| Formula | Symmetry | System | Theory | Remark | Mean Si–O distance (defect Si to 3 O neighbours) [Å] |
|---|---|---|---|---|---|
| monoclinic ZrO2 | P21/c | Si on Zr's site next to Ti on Zr's site, charge 0, C1 symmetry | PBEsol at r2SCAN's lattice | the structure may be metastable in r2SCAN | 1.663 |